Simulation summary

When V_Zn (q = 0) in Ru5 Ta4 Zn1 (space group P4/mmm, No. 123) (40-atom cell) is calculated with GGA-PBEsol, the electronic density of states near the Fermi level (within about 0.4 eV) is 0.812 states/eV per atom.